Calculated properties

formula & system & method & remark & result \\
\hline
InGaZnO$_4$ (amorphous) & In atom (bonded to 5 O; 3.50 Å from the defect) at interstitial H (charge -1; as a hydroxyl; nearest metals Ga at 2.4 Å, Ga at 2.6 Å, Zn at 2.9 Å, In at 2.9 Å and Zn at 3.0 Å) & DFT-r2SCAN & such values missed their lab check, which had only other elements; a learned potential made the glass; it may ionize in a larger cell; metals trap two of the electrons, and in HSE06 such forms are almost never as stable as charge +1; includes a lasting rearrangement of the glass & quadrupole coupling C_Q of ¹¹⁵In 76 MHz; field-gradient asymmetry η 0.59 \\
amorphous indium gallium zinc oxide with an atomic ratio of In:Ga:Zn = 2:2:1 & In atom (bonded to 6 O; 2.68 Å from the defect) at interstitial H (charge +1; as a hydroxyl; nearest metals In at 2.6 Å, Ga at 2.6 Å, In at 2.7 Å, Ga at 2.7 Å and Ga at 3.0 Å) & LAK on r2SCAN geometries & such values missed their lab check, which had only other elements; a learned potential made the glass; the sign means little, as η is near 1 & quadrupole coupling C_Q of ¹¹⁵In -155 MHz \\
amorphous In-Ga-Zn oxide (In:Ga:Zn = 5:1:3) & In atom (bonded to 5 O at 2.07 to 2.17 Å), defect-free, quenched sample 1 & LAK on r2SCAN geometries & such values missed their lab check, which had only other elements; a learned potential made the glass & quadrupole coupling C_Q of ¹¹⁵In 218 MHz \\
amorphous indium gallium zinc oxide with an atomic ratio of In:Ga:Zn = 4:2:3 & In atom (bonded to 5 O; to 6 O without the defect; 2.47 Å from the defect) at an O vacancy (charge 0; the missing O was bonded to 3 In; nearest metals In at 1.5 Å, In at 2.1 Å, In at 2.5 Å, Zn at 2.8 Å and Zn at 3.3 Å) & LAK on r2SCAN geometries & such values missed their lab check, which had only other elements; a learned potential made the glass & quadrupole coupling C_Q of ¹¹⁵In 272 MHz \\
amorphous indium gallium zinc oxide with an atomic ratio of In:Ga:Zn = 2:1:1 & In atom (bonded to 6 O; 3.50 Å from the defect) at interstitial H (charge +1; as a hydroxyl; nearest metals Zn at 2.3 Å, In at 2.6 Å, In at 2.7 Å, In at 2.9 Å and In at 2.9 Å) & DFT-r2SCAN & such values missed their lab check, which had only other elements; a learned potential made the glass & quadrupole coupling C_Q of ¹¹⁵In 271 MHz; field-gradient asymmetry η 0.65 \\
amorphous indium gallium zinc oxide with an atomic ratio of In:Ga:Zn = 10:1:1 & In atom (bonded to 5 O at 2.09 to 2.30 Å), pristine, quenched model 3 & HSE06 on r2SCAN geometries & such values missed their lab check, which had only other elements; a learned potential made the glass; the sign means little, as η is near 1 & quadrupole coupling C_Q of ¹¹⁵In -178 MHz \\
amorphous indium gallium zinc oxide with an atomic ratio of In:Ga:Zn = 1:2:1 & In atom (bonded to 5 O; 2.63 Å from the defect) at an O vacancy (charge 0; the missing O was bonded to 3 In; nearest metals In at 1.8 Å, In at 2.0 Å, In at 2.6 Å, Ga at 3.4 Å and Ga at 4.0 Å) & HSE06 on r2SCAN geometries & such values missed their lab check, which had only other elements; a learned potential made the glass; includes a lasting rearrangement of the glass & quadrupole coupling C_Q of ¹¹⁵In -295 MHz \\
amorphous indium gallium zinc oxide with an atomic ratio of In:Ga:Zn = 3:1:1 & In atom (bonded to 5 O; 3.83 Å from the defect) at an O vacancy (charge 0; the missing O was bonded to 3 In and 1 Ga; nearest metals In at 2.1 Å, In at 2.1 Å, Ga at 2.2 Å, In at 2.4 Å and In at 2.6 Å) & DFT-r2SCAN & such values missed their lab check, which had only other elements; a learned potential made the glass; it may ionize in a larger cell & quadrupole coupling C_Q of ¹¹⁵In 200 MHz; field-gradient asymmetry η 0.56 \\
amorphous indium gallium zinc oxide with an atomic ratio of In:Ga:Zn = 3:2:1 & In atom (bonded to 6 O at 2.04 to 2.49 Å), pristine, quenched model 1 & DFT-r2SCAN & such values missed their lab check, which had only other elements; a learned potential made the glass & quadrupole coupling C_Q of ¹¹⁵In -355 MHz; field-gradient asymmetry η 0.59 \\
amorphous indium gallium zinc oxide with an atomic ratio of In:Ga:Zn = 3:1:2 & In atom (bonded to 5 O; 2.97 Å from the defect) at interstitial H (charge -1; as H on metal; nearest metals In at 1.7 Å, Ga at 2.9 Å, In at 3.0 Å, In at 3.4 Å and In at 3.4 Å) & HSE06 on r2SCAN geometries & such values missed their lab check, which had only other elements; a learned potential made the glass; usually not the lowest form at this charge & quadrupole coupling C_Q of ¹¹⁵In -223 MHz \\
In$_2$O$_3$ (amorphous) & In atom (with a share of the trapped electrons; neighbours O at 2.09, 2.20 and 2.27 Å; nearest metal In at 3.09 Å; 1.62 Å from the defect) at an O vacancy (charge 0; the missing O was bonded to 4 In; nearest metals In at 1.6 Å, In at 2.1 Å, In at 2.1 Å and In at 2.7 Å) & DFT-r2SCAN & such values missed their lab check, which had only other elements; a learned potential made the glass; it may ionize in a larger cell; the sign means little, as η is near 1 & quadrupole coupling C_Q of ¹¹⁵In -226 MHz; field-gradient asymmetry η 0.97 \\
amorphous indium-zinc oxide (2:1 In:Zn) & In atom (bonded to 6 O; 3.79 Å from the defect) at interstitial H (charge +1; as a hydroxyl; nearest metals Zn at 2.3 Å, In at 2.6 Å, In at 2.6 Å, Zn at 2.6 Å and In at 2.9 Å) & DFT-r2SCAN & such values missed their lab check, which had only other elements; a learned potential made the glass; the sign means little, as η is near 1 & quadrupole coupling C_Q of ¹¹⁵In 126 MHz; field-gradient asymmetry η 0.90 \\
amorphous In-Ga-Zn oxide (In:Ga:Zn = 4:1:1) & In atom (bonded to 5 O; 3.35 Å from the defect) at interstitial H (charge -1; as a hydroxyl; nearest metals In at 2.3 Å, Zn at 2.4 Å, In at 2.6 Å, In at 2.7 Å and In at 3.4 Å) & HSE06 on r2SCAN geometries & such values missed their lab check, which had only other elements; a learned potential made the glass; it may ionize in a larger cell; metals trap two of the electrons, and in HSE06 such forms are almost never as stable as charge +1; includes a lasting rearrangement of the glass & quadrupole coupling C_Q of ¹¹⁵In 456 MHz \\
amorphous indium-gallium oxide (3:1 In:Ga) & In atom (bonded to 5 O at 2.05 to 2.24 Å), pristine, quenched model 2 & r2SCAN with semicore states & such values missed their lab check, which had only other elements; a learned potential made the glass & quadrupole coupling C_Q of ¹¹⁵In -229 MHz \\